Crystal, Symmetry, Method, Remark, Result
orthorhombic Ca4InAuN2, Amm2, GGA-PBEsol, "doubtful: differences from other cells or methods may come from unequal k-meshes, smearings or other settings", shear modulus (Hill average) 26.89 GPa; Young's modulus (Hill average) 69.22 GPa; Poisson's ratio (Hill average) 0.287; longitudinal speed of sound in a polycrystal 4.202 km/s; transverse speed of sound in a polycrystal 2.297 km/s; elastic Debye temperature 279.2 K
cubic ordered GaSb0.25As0.75, P-43m, PET-MAD-S 1.6 (machine-learned potential), -, shear modulus (Hill average) 38.05 GPa; Young's modulus (Hill average) 94.00 GPa; energy of mixing from GaSb and GaAs in the F-43m structure 21.42 meV/atom; Poisson's ratio (Hill average) 0.235; Vickers hardness (empirical estimate) 5.745 GPa; longitudinal speed of sound in a polycrystal 4.535 km/s
orthorhombic VWMoSi6, Fmm2, PET-MAD-S 1.6 (machine-learned potential), -, shear modulus (Hill average) 170.7 GPa; Young's modulus (Hill average) 394.8 GPa
tetragonal BaCuRuAs2, I-4m2, MACE-MPA-0 (machine-learned potential), -, shear modulus (Hill average) 26.56 GPa; Young's modulus (Hill average) 69.46 GPa; elastic constant C11 97.40 GPa; elastic constant C12 33.24 GPa; elastic constant C13 49.74 GPa; elastic constant C33 81.31 GPa